Calculated properties

- monoclinic GaNbO4 (gallium niobium oxide) (C2/m, No. 12), H interstitial: r2SCAN with HSE06 band edges (remark: further charges may be stable) trap level Et − Ev (-1/+1) 4.22 eV, trap depth Ec − Et (-1/+1) 0.90 eV
- tetragonal intermetallic Mg3Ag4(110) (I4/mmm, No. 139), outermost layer Mg3Ag4, subsurface Mg3Ag4: DFT-r2SCAN shift of the outer Ag atoms toward the vacuum, relative to the slab midplane -0.09 Å, shift of the outer Mg atoms toward the vacuum, relative to the slab midplane 0.06 Å